When the reaction O-VCl3* + NH3 → O-VCl2(NH2)* + HCl (co-reactant's ligand exchange; following O-H* + VCl4 → O-VCl3* + HCl; the grafted V is bonded to one O and one OH of the surface) on silanol-terminated SiO2(101) in the α-cristobalite structure, αOH = 4.9 OH/nm² (single silanols only) (1.63 nm² supercell) is calculated with rev-vdW-DF2//r²SCAN+rVV10 (remark: r2SCAN+rVV10 missed its lab check on barriers; a lower path may exist), the ΔE‡ (from the adsorbed state) is 1.66 eV, the transition state energy with respect to the isolated reactants is 0.40 eV, the Eb,rev referenced to the adsorbed products is 0.12 eV and the ΔE‡_overall, largest rise from any state to a subsequent one, desorption step included is 1.78 eV.